With HSE06 hybrid DFT, we obtain for Cu3Sn2 (C2/m, No. 12) a theoretical E_g of 0.0 eV.